Calculated properties

We ran G0W0@r²SCAN (with r²SCAN's spin-orbit coupling added) on CsW3S7 (C2, monoclinic) and found that its calculated spin-orbit-corrected G0W0 minimum direct gap is 2.12 eV and its lowest direct bandgap relative to the fundamental bandgap (one-shot GW with spin-orbit interaction) is 0.05 eV.
We ran G0W0@r²SCAN (with r²SCAN's spin-orbit coupling added) on AlAsO4 (R-3, rhombohedral) and found that its calculated spin-orbit-corrected G0W0 minimum direct gap is 5.74 eV and its lowest direct bandgap relative to the fundamental bandgap (one-shot GW with spin-orbit interaction) is 0.36 eV.
When SeO2 (P2_1, monoclinic) is calculated with G0W0@r²SCAN (with r²SCAN's spin-orbit coupling added), the calculated spin-orbit-corrected G0W0 minimum direct gap is 5.48 eV and the lowest direct bandgap relative to the fundamental bandgap (one-shot GW with spin-orbit interaction) is 0.43 eV.
We ran G0W0@r²SCAN (with r²SCAN's spin-orbit coupling added) on Sr3Ga2SnGe3O14 (P321) and found that its calculated spin-orbit-corrected G0W0 minimum direct gap is 5.35 eV and its lowest direct bandgap relative to the fundamental bandgap (one-shot GW with spin-orbit interaction) is 0.14 eV.